DFT results

DFT-r2SCAN gives tetragonal Co1 Ge1 Mg1 [P4/nmm] a formation enthalpy of -0.22 eV atom⁻¹.